r2SCAN ΔSCF on r2SCAN+rVV10 geometries predicts that a surface Cu atom (bonded to 8 Cu, and to O of the adsorbate; 0.1 Å above the adsorbate-free surface's top heavy atom) beside the adsorbed product of the step CoCp(CO)2 → Co(C5H5)(CO)* + CO* on bare Cu(100) (coverage 0.99 per nm²) (remark: its lab check passed, but had no case like this; the product may have lower forms) has a core-level Cu 2p3/2 binding energy (from the Fermi level, calibrated to one measured line) of 932.43 eV, a core-level Cu 2p3/2 binding-energy shift (relative to the substrate's own line) of -0.38 eV, an initial-state part of the Cu 2p3/2 shift (relative to the substrate's own line) of -0.66 eV and a final-state (screening) part of the Cu 2p3/2 shift (relative to the substrate's own line) of 0.28 eV.